Simulation summary

Compound & Space group & Case & Functional & Result \\
\hline
NiCuTe & P4/nmm & - & r2SCAN+rVV10 & enthalpy of formation -0.07 eV/atom \\
Cu$_{3}$AgSi$_{2}$Se$_{6}$ & P1 & - & PET-OMat-S (machine-learned potential) & enthalpy of formation -0.27 eV/atom \\
Cu$_{2}$HgSiSe$_{4}$ & I$\bar{4}$2m & - & PBEsol & single-crystal elastic constant C44 34.47 GPa; Γ-point frequency of the computational cell's topmost phonon branch 398.5 cm^-1; VRH Poisson's ratio 0.339; polycrystalline P-wave velocity 4.034 km s⁻¹; transverse acoustic velocity v$_{T}$ in polycrystalline form 1.991 km s⁻¹; Debye characteristic temperature from elastic data 237.3 K \\
ordered Cd$_{0.5}$Zn$_{0.5}$In$_{2}$O$_{4}$ & R3m & under biaxial strain of -0.8% in the (0001) plane & HSE06 & a-axis lattice constant 6.396 Å; unit cell dimension c 15.56 Å; mass per unit volume 6.914 g/cm3; mean distance to the closest neighbouring atom 2.110 Å; min. In–1NN distance 2.087 Å; first-shell In bond distance (max.) 2.207 Å \\
Ni2CuZn & C2/m & - & r2SCAN & electronic density of states near the Fermi level (within about 0.2 eV) 0.622 states/eV per atom; Fermi-surface average of v$_{F}$ 4.562 10⁵ m/s; spin polarisation of the electronic states near the Fermi level -21.82 %; largest atomic spin magnetic moment 0.293 μB \\
Li$_{2}$CdSiSe$_{2}$STe & Cm & +2.4% biaxial strain parallel to (001), zero out-of-plane strain & DD-r2SCANH & calculated min. direct gap 3.089 eV \\
MgRuO$_{4}$ & P2/c & - & HSE03 & atomic volume 10.6 Å³ per atom \\
FeRh$_{2}$In & P4/mmm & - & PBEsol & bulk modulus 196 GPa \\